Simulation summary

formula & symmetry & case & theory & remark & result \\
\hline
AgTlTe2 & I-4m2 & - & PBE+SOC & - & DOS within ~0.2 eV of EF 0.372 states/eV per atom; Fermi velocity averaged over the Fermi surface 7.784 10⁵ m/s \\
B6P5N & Cm & shear strain of +3% between the [100] and [010] directions & DFT-PBEsol & doubtful & electron effective mass m* 0.35 mₑ \\